CaMgPt (Pnma, No. 62)
functional: r2SCAN
Ca-site V_zz: 1.47 ×10²¹ V/m²
electric field gradient asymmetry η at the calcium nucleus: 0.19
magnitude of the Ca quadrupole coupling constant: 1.45 MHz
highest Ca NQR frequency: 0.309 MHz
Mg-site V_zz: -0.37 ×10²¹ V/m²
electric field gradient asymmetry η at the magnesium nucleus: 0.14